Computed values

According to r2SCAN, tetragonal Sr2ScAgO4 [P4/mmm] has a hole mass (harmonic mean over directions) of 0.894 m_e.
At the LAK level, orthorhombic Sc2PdAuAg2 [Amm2] shows a theoretical band gap of 0.00 eV.